DFT (r2SCAN) gives an O atom (bonded to 3 Ga; 2.81 Å from the defect) at an O vacancy (charge +2; the missing O was bonded to 3 Ga; nearest metals Ga at 1.9 Å, Ga at 1.9 Å, Ga at 2.0 Å, Ga at 3.5 Å and Ga at 3.6 Å) in In-Ga-O in the amorphous phase (In:Ga at. ratio 1:5) (remark: not checked against measurements; a learned potential made the glass; without the cell's charged background, about 0.2 eV higher per unit of positive charge; with the core hole its sign may differ) an O 1s binding energy shift in the initial-state approximation, relative to the O mean in the pristine film of 0.12 eV and a defect-induced initial-state shift in the O 1s binding energy of the same atom of 0.24 eV.
DFT (r2SCAN) gives an O atom (bonded to 3 In and 1 Ga; 3.49 Å from the defect) at an O vacancy holding one H (charge -1; as H on metal; the missing O was bonded to 2 In and 2 Ga; nearest metals In at 1.6 Å, In at 2.0 Å, Ga at 2.2 Å, Ga at 3.0 Å and Ga at 3.3 Å) in In-Ga-O in the amorphous phase (In:Ga at. ratio 2:1) (remark: not checked against measurements; a learned potential made the glass; it may ionize in a larger cell; metals trap two of the electrons, and in HSE06 such forms are almost never as stable as charge +1; includes a lasting rearrangement of the glass; without the cell's charged background, about 0.2 eV higher per unit of positive charge; with the core hole its sign may differ) an O 1s binding energy shift in the initial-state approximation, relative to the O mean in the pristine film of -0.15 eV and a defect-induced initial-state shift in the O 1s binding energy of the same atom of -0.30 eV.
DFT (r2SCAN) gives an O atom (bonded to 1 In, 2 Ga and 1 Zn; 3.38 Å from the defect) at interstitial H (charge -1; as a hydroxyl; nearest metals Ga at 2.4 Å, In at 2.4 Å, Ga at 2.5 Å, Zn at 2.6 Å and Ga at 2.7 Å) in amorphous In-Ga-Zn oxide (In:Ga:Zn = 1:4:1) (remark: not checked against measurements; a learned potential made the glass; metals trap two of the electrons, and in HSE06 such forms are almost never as stable as charge +1; without the cell's charged background, about 0.2 eV higher per unit of positive charge; with the core hole its sign may differ) an O 1s binding energy shift in the initial-state approximation, relative to the O mean in the pristine film of 0.40 eV and a defect-induced initial-state shift in the O 1s binding energy of the same atom of 0.06 eV.
DFT (r2SCAN) gives an O atom (neighbours Zn at 1.95 Å (which has 4 O), Zn at 2.04 Å (4 O), In at 2.13 Å (5 O), In at 2.39 Å (3 O); 3.52 Å from the defect) at an O vacancy holding one H (charge -1; as H on metal; the missing O was bonded to 2 In and 2 Zn; nearest metals Zn at 1.9 Å, In at 2.1 Å, Zn at 2.4 Å, In at 2.5 Å and Zn at 2.9 Å) in In-Zn-O in the amorphous phase (In:Zn at. ratio 1:2) (remark: not checked against measurements; a learned potential made the glass; it may ionize in a larger cell; metals trap two of the electrons, and in HSE06 such forms are almost never as stable as charge +1; includes a lasting rearrangement of the glass; without the cell's charged background, about 0.2 eV higher per unit of positive charge; with the core hole its sign may differ) an O 1s binding energy shift in the initial-state approximation, relative to the O mean in the pristine film of -0.04 eV and a defect-induced initial-state shift in the O 1s binding energy of the same atom of -0.47 eV.
DFT (r2SCAN) gives an O atom (bonded to 3 Ga; 3.60 Å from the defect) at interstitial H (charge +1; as a hydroxyl; nearest metals Ga at 2.4 Å, Zn at 2.5 Å, Zn at 2.6 Å, Ga at 2.7 Å and Ga at 3.0 Å) in amorphous Ga-Zn oxide (Ga:Zn = 2:1) (remark: not checked against measurements; a learned potential made the glass; includes a lasting rearrangement of the glass; without the cell's charged background, about 0.2 eV higher per unit of positive charge; with the core hole its sign may differ) an O 1s binding energy shift in the initial-state approximation, relative to the O mean in the pristine film of -0.71 eV and a defect-induced initial-state shift in the O 1s binding energy of the same atom of -0.20 eV.
DFT (r2SCAN) gives an O atom (bonded to 2 Ga and 1 Zn; 2.58 Å from the defect) at an O vacancy holding two H (charge +2; as one H on metal and a hydroxyl; the missing O was bonded to 2 Ga and 1 Zn; nearest metals Ga at 1.8 Å, Ga at 2.1 Å, Zn at 2.5 Å, Ga at 2.9 Å and Ga at 3.1 Å) in Ga-Zn-O in the amorphous phase (Ga:Zn at. ratio 5:1) (remark: not checked against measurements; a learned potential made the glass; without the cell's charged background, about 0.2 eV higher per unit of positive charge; with the core hole its sign may differ) an O 1s binding energy shift in the initial-state approximation, relative to the O mean in the pristine film of 0.20 eV and a defect-induced initial-state shift in the O 1s binding energy of the same atom of 0.20 eV.
DFT (r2SCAN) gives an O atom (bonded to 2 In and 1 Ga; 2.55 Å from the defect) at interstitial H (charge -1; as H on metal; nearest metals Ga at 1.9 Å, Ga at 2.0 Å, In at 2.0 Å, Zn at 2.6 Å and In at 3.3 Å) in amorphous In-Ga-Zn-O (In:Ga:Zn = 2:3:1) (remark: not checked against measurements; a learned potential made the glass; usually not the lowest form at this charge; without the cell's charged background, about 0.2 eV higher per unit of positive charge; with the core hole its sign may differ) an O 1s binding energy shift in the initial-state approximation, relative to the O mean in the pristine film of -0.01 eV and a defect-induced initial-state shift in the O 1s binding energy of the same atom of -0.10 eV.
DFT (r2SCAN) gives an O atom (bonded to 3 In and 1 Ga; to 3 In without the defect; 3.01 Å from the defect) at interstitial H (charge -1; as H on metal; nearest metals Zn at 1.6 Å, In at 1.9 Å, In at 3.1 Å, In at 3.3 Å and Zn at 3.5 Å) in amorphous In-Ga-Zn-O (In:Ga:Zn = 2:1:3) (remark: not checked against measurements; a learned potential made the glass; usually not the lowest form at this charge; without the cell's charged background, about 0.2 eV higher per unit of positive charge; with the core hole its sign may differ) an O 1s binding energy shift in the initial-state approximation, relative to the O mean in the pristine film of -0.14 eV and a defect-induced initial-state shift in the O 1s binding energy of the same atom of -0.11 eV.